First-principles data

NO on aminated m-HfO2(001) (3.8 bridging NH2 and 3.8 bridging OH per nm²), coverage 0.95 per nm², intact by r²SCAN+rVV10 (remark: the surface is metastable, as it has a lower form) → d_min(N_ads-Hf_surf) 2.52 Å, shortest N-H···N hydrogen bond length, from surface H to acceptor N 2.27 Å, largest change in nitrogen-oxygen bond length on adsorption 0.000 Å